| formula | space group | theory | ΔH_f [eV atom⁻¹] |
|---|---|---|---|
| ZnSnBiSb | R3m | r²SCAN+rVV10 | 0.0 |